Calculated properties

crystal, space group, system, theory, d(B–N) of the most stretched bond at tensile strain ε = 8.1% [Å], d(B–N) of the most stretched bond at tensile strain ε = 8.8% [Å]
aluminum nitride, P63mc, "ordered alloy formed by replacing 1 out of every 6 Al atoms with B, wurtzite, charge-neutral Al5BN6 supercell, space group P31m, uniaxial tension along [0001], other stress components relaxed", DFT-r2SCAN, 1.847, 1.924